r²SCAN shifted to the HSE06 gap predicts that CaKPO4 in Pnma has a refractive index at 589 nm (along a) of 1.67, a refractive index at 589 nm (along b) of 1.65 and a refractive index at 589 nm (along c) of 1.66.